First-principles data

Compound; Space group; System; Functional; Result
orthorhombic GeTe; Cmcm, no. 63; -; LAK; density of states N(E) averaged over approximately EF ± 0.2 eV 0.143 states/eV per atom
orthorhombic AgSbSe2; Pnma, no. 62; -; HSE06; computed lowest direct band-gap energy E_dir 1.589 eV
RbKAuAs; Ama2; at 1.5 GPa; PBEsol; lowest zone-center optical phonon frequency (negative if imaginary) 46.38 1/cm
ScZrN; P-6m2; -0.75% biaxial strain in the (11-20) plane; PET-MAD-S 1.6 (machine-learned potential); "energy relative to the unstrained structure 1.577 meV/atom; ⟨σ∥⟩ (tension positive) -2.083 GPa"